{"formula": "rhombohedral PbSiGe2", "sg": "R3m", "case": "point defect Ga_Si, 1 in every 7 substituted", "xc": "DFT-PBEsol", "a-axis length [angstrom]": 4.156, "c-axis lattice parameter [angstrom]": 20.90, "average distance from the dopant site to its 4 nearest neighbors [angstrom]": 2.507, "lattice volume change on a per-atom basis [%]": 0.075}